Computed values

fully NH-covered TiN(111), with NH on the N sites that continue the bulk lattice, surface Ti atom (bonded to 5 N, and to N of the adsorbate; 1.1 Å below the adsorbate-free surface's top heavy atom; one of 2 alike) beside adsorbed atomic N, at a coverage of 1.08/nm² / r²SCAN+rVV10 (remark: an idealized termination; a bond of the surface opens) / shortest bond length Ti-N 2.05 Å / longest bond length Ti-N 2.13 Å / bond length Ti-N (to the adsorbate) 1.99 Å